r2SCAN meta-GGA gives RhAsSe in Pca21 an average electron effective mass of 0.35 mₑ.
MGGAC gives strontium hexafluoroplumbate (SrPbF6) in R-3 an average electron effective mass of 0.73 mₑ.
HISS gives In4AlPN4 in Imm2 an average electron effective mass of 0.13 mₑ.
DFT (PBEsol) gives NaHgBiBr3Cl3 in P1 (remark: doubtful: two programs disagree under PBEsol) an average electron effective mass of 1.35 mₑ.
vdW-DF-cx predicts that TiSn2S4Se2 in P-3m1 (remark: doubtful) has an average electron effective mass of 0.66 mₑ.
r2SCAN meta-GGA predicts that CuGeF6 in P-1 (remark: doubtful) has an average electron effective mass of 6.27 mₑ.
r2SCAN meta-GGA gives Cu2MgSnS2Se2 in C2 an average electron effective mass of 0.11 mₑ.
MS2 predicts that KRbNa2S2 in P4mm has an average electron effective mass of 0.32 mₑ.
BLYP predicts that Rb2Mg2PSb in P4mm has an average electron effective mass of 0.15 mₑ.
DFT-LDA predicts that Na2CdSnSeS3 in P1 has an average electron effective mass of 0.25 mₑ.
DFT (PBEsol) predicts that ZrPtO4 in I41md has an average electron effective mass of 1.14 mₑ.
DFT (PBEsol) gives LiZrNO in Pmmn an average electron effective mass of 0.67 mₑ.
SG4 predicts that RbAgSb2S4 in C2 has an average electron effective mass of 0.42 mₑ.
PBEsol+U gives Cd2HgZnS4 in R3m an average electron effective mass of 0.08 mₑ.
vdW-DF3-opt1 gives Zr3S5Te in P31m an average electron effective mass of 0.54 mₑ.
DFT-LDA predicts that KRbLiVTe4 in I-4 has an average electron effective mass of 1.01 mₑ.
r2SCAN meta-GGA predicts that Pb4CdSTe4 in R3m (remark: doubtful) has an average electron effective mass of 0.16 mₑ.
DFT (PBEsol) predicts that Lu3ScS3O4 in Amm2 has an average electron effective mass of 0.27 mₑ.
DFT (PBEsol) gives Mg2TiGeO6 in R3 an average electron effective mass of 1.36 mₑ.
MVS gives Mg2HgZn2Se5 in R3m an average electron effective mass of 0.19 mₑ.
DFT (PBEsol) predicts that CsAlTe2 in C2/c has an average electron effective mass of 0.76 mₑ.
HSE06+D3(BJ) gives AlPS3 in C2/m (remark: doubtful) an average electron effective mass of 0.39 mₑ.
HSE06 hybrid DFT predicts that PbSn2ZnSe3S in Cm has an average electron effective mass of 0.38 mₑ.
DFT (PBEsol) predicts that In2Al3AsP4 in R3m has an average electron effective mass of 0.36 mₑ.